First-principles data

Q: What does TASK give for the near-interfacial Mg-on-In defect (H added) in Al2O3 (amorphous) on In2O3(001) (bixbyite) (3.8 Å from interface 1, on the bixbyite In2O3 side) (remark: one site in one model; shallow levels aren't counted)?
A: The thermodynamically stable charge state for all Fermi levels in the gap of bixbyite In2O3 is 0.00 e.